{"formula": "Au", "sg": "Fm-3m", "case": "Sc on Au's site at the coherent twin boundary on (111), relative to its site in the bulk", "xc": "PBEsol on rescaled r2SCAN geometries (VASP)", "remark": "not checked against measurements", "site energy (0.0 Å from the fault's middle, in hexagonal stacking) [eV]": 0.029, "site energy (2.4 Å from the fault's middle, in cubic stacking) [eV]": -0.007}
{"formula": "tungsten (W)", "sg": "No. 229", "case": "solute element Al at the (110)-oriented free surface, unreconstructed vicinal (5 4 1̄) surface, steps along [11̄1], terrace width 11.6 Å, one Al per 8.2 Å of step length, relative to Al substituting for a surface-layer W atom at the terrace center", "xc": "RPBE on rescaled PBEsol geometries", "remark": "not checked against measurements", "site energy (in place of a step-edge W atom) [eV]": -0.17, "site energy (in place of a top-layer W atom at the step's foot) [eV]": 0.82, "site energy (attached to the step as an adatom, with the extra W atom at the bulk's energy) [eV]": -0.06, "site energy (as an adatom on the terrace, with the extra W atom at the bulk's energy) [eV]": 0.72}